Simulation summary

PBEsol run on γ-TiAl (space group P4/mmm), at 10 GPa finished: resistivity ρ at 300 K = 17.2 μΩ·cm [experiment: TiAl (phase not stated) at ambient pressure: resistivity = 48.5 μΩ cm (fused sample)]